DFT results

vdW-DF gives a neutral In vacancy in Ca4Au5In [P4/mmm] (40-atom cell) a N(E) within ~0.4 eV of EF of 0.537 states/eV per atom.

DFT-PBEsol predicts that calcium at the yttrium position (Ca(Y)) in Y2IrNi [Fm-3m, no. 225] (1 in 16) has a N(E) within ~0.4 eV of EF of 0.514 states/eV per atom.

MS-PBEl gives Sr7CaSb2As2 [Imma, no. 74] (far pair) a N(E) within ~0.4 eV of EF of 0.456 states/eV per atom.

HSE03 predicts that Pd3Ni4Ge4 [Imm2, no. 44] has a N(E) within ~0.4 eV of EF of 0.312 states/eV per atom.